compound  space group  system  functional  result
marcasite-type RuSb₂  -  +2% biaxial strain in the (001) plane, other dimensions held  DFT (r2SCAN)  average nearest-neighbor distance ⟨d_NN⟩ 2.692 Å; distance from ruthenium to the closest atom in its first coordination shell 2.692 Å; d_max from Ru to its first coordination shell 2.698 Å
SmS  Fm-3m, #225  +2% uniaxial strain along [110], other dimensions held  DFT (PBEsol)  average nearest-neighbor distance ⟨d_NN⟩ 2.844 Å; distance from samarium to the closest atom in its first coordination shell 2.844 Å; d_max from Sm to its first coordination shell 2.873 Å
Mn3FeNi12  P4/mmm  +4.5% biaxial strain in the (001) plane, other dimensions held  DFT-LDA  average nearest-neighbor distance ⟨d_NN⟩ 2.492 Å; distance from manganese to the closest atom in its first coordination shell 2.496 Å; d_max from Mn to its first coordination shell 2.552 Å
B2 NiGa  -  -3% biaxial strain in the (110) plane, other dimensions held  DFT (PBEsol)  average nearest-neighbor distance ⟨d_NN⟩ 2.414 Å; distance from nickel to the closest atom in its first coordination shell 2.414 Å; d_max from Ni to its first coordination shell 2.464 Å
ordered Sc₀.₅In₀.₅N  P4/mmm, #123  +2.25% shear strain between [100] and [001]  DFT (PBEsol)  average nearest-neighbor distance ⟨d_NN⟩ 2.277 Å; distance from nitrogen to the closest atom in its first coordination shell 2.277 Å; d_max from N to its first coordination shell 2.304 Å
PbSnSbCl  R3m, #160  +2% biaxial strain in the (0001) plane, other dimensions held  DFT (PBEsol)  average nearest-neighbor distance ⟨d_NN⟩ 3.077 Å; distance from chlorine to the closest atom in its first coordination shell 3.119 Å; d_max from Cl to its first coordination shell 3.256 Å
InI  -  sheet, -1.6% biaxial strain in its plane  DFT (PBEsol)  average nearest-neighbor distance ⟨d_NN⟩ 3.182 Å; out-of-plane distance between the outermost atoms 3.605 Å; distance from indium to the closest atom in its first coordination shell 3.182 Å; d_max from In to its first coordination shell 3.344 Å
MnPd2Ni  Pmm2  +5.4% shear strain between [100] and [010]  DFT (PBEsol)  average nearest-neighbor distance ⟨d_NN⟩ 2.549 Å; d_max from Mn to its first coordination shell 2.866 Å
Cs₂YAsSe  P-6m2, #187  +2% biaxial strain in the (0001) plane, other dimensions held  DFT-LDA  average nearest-neighbor distance ⟨d_NN⟩ 3.111 Å; distance from arsenic to the closest atom in its first coordination shell 2.753 Å; d_max from As to its first coordination shell 2.753 Å
Pb2Hg6SeSTe6  R3m  on the lattice of Cd2Hg6SeSTe6  DFT (PBEsol)  average nearest-neighbor distance ⟨d_NN⟩ 2.741 Å; mean distance d_avg of the 4 nearest atoms from the Pb site 3.023 Å
BaCaMg₄P₄  P2/m, #10  on the lattice of BaCaMg4As4  DFT (PBEsol)  average nearest-neighbor distance ⟨d_NN⟩ 2.740 Å; mean distance d_avg of the 4 nearest atoms from the P site 2.665 Å
Mo2VReS8  Pmm2  +2.4% biaxial strain in the (010) plane, other dimensions held  r²SCAN+D3(BJ)  average nearest-neighbor distance ⟨d_NN⟩ 2.383 Å; distance from molybdenum to the closest atom in its first coordination shell 2.402 Å; d_max from Mo to its first coordination shell 2.428 Å
ordered PbS₀.₇₅Se₀.₂₅  -  sheet  rev-vdW-DF2  average nearest-neighbor distance ⟨d_NN⟩ 2.794 Å; out-of-plane distance between the outermost atoms 8.854 Å; lattice constant a 4.254 Å; b-axis length 4.255 Å; first-shell ⟨d⟩ at the Pb site 2.943 Å
B4 MgO  -  +2.4% uniaxial strain along [0001], other dimensions held  DFT (PBEsol)  average nearest-neighbor distance ⟨d_NN⟩ 1.989 Å; distance from magnesium to the closest atom in its first coordination shell 1.989 Å; d_max from Mg to its first coordination shell 2.005 Å
ZrS₃  P2₁/m, #11  +2% biaxial strain in the (001) plane, other dimensions held  r²SCAN+D3(BJ)  average nearest-neighbor distance ⟨d_NN⟩ 2.341 Å; distance from sulfur to the closest atom in its first coordination shell 2.066 Å; d_max from S to its first coordination shell 2.766 Å
Sc₂Zr₃Al₃  Amm2, #38  on the lattice of Lu2Zr3Al3  DFT (PBE)  average nearest-neighbor distance ⟨d_NN⟩ 3.036 Å; mean distance d_avg of the 12 nearest atoms from the Sc site 3.151 Å
WMo3Se4Te4  Pm  +2.25% biaxial strain in the (001) plane, other dimensions held  rev-vdW-DF2  average nearest-neighbor distance ⟨d_NN⟩ 2.621 Å; distance from tungsten to the closest atom in its first coordination shell 2.562 Å; d_max from W to its first coordination shell 2.743 Å
NbV3S4Se4  P3m1  on the lattice of NbMo3S4Se4  PBE+D3(BJ)  average nearest-neighbor distance ⟨d_NN⟩ 2.433 Å; mean distance d_avg of the 6 nearest atoms from the V site 2.442 Å
FeCoAl2As2  R-3m  +2% biaxial strain in the (11-20) plane, other dimensions held  DFT (PBE)  average nearest-neighbor distance ⟨d_NN⟩ 2.448 Å; distance from cobalt to the closest atom in its first coordination shell 2.433 Å; d_max from Co to its first coordination shell 2.445 Å
Rb₄PtPd  R-3m, #166  on the lattice of K4PtPd  DFT (PBEsol)  average nearest-neighbor distance ⟨d_NN⟩ 3.256 Å; first-shell ⟨d⟩ at the Rb site 3.485 Å
hcp Cu  -  +3% uniaxial strain along [11-20], other dimensions held  DFT (PBE)  average nearest-neighbor distance ⟨d_NN⟩ 2.579 Å; distance from copper to the closest atom in its first coordination shell 2.579 Å; d_max from Cu to its first coordination shell 2.648 Å
Cu2FeSSe2  P3m1  +2% uniaxial strain along [11-20], other dimensions held  DFT (PBEsol)  average nearest-neighbor distance ⟨d_NN⟩ 2.296 Å; distance from sulfur to the closest atom in its first coordination shell 2.223 Å; d_max from S to its first coordination shell 2.524 Å
Sn₇C  P-43m, #215  -4.5% biaxial strain in the (001) plane, other dimensions held  DFT (PBE)  average nearest-neighbor distance ⟨d_NN⟩ 2.454 Å; distance from carbon to the closest atom in its first coordination shell 2.258 Å; d_max from C to its first coordination shell 2.258 Å
CuAlS₂  P6₃/mmc, #194  on the lattice of CuGaS2  DFT (PBEsol)  average nearest-neighbor distance ⟨d_NN⟩ 2.210 Å; mean distance d_avg of the 6 nearest atoms from the Al site 2.431 Å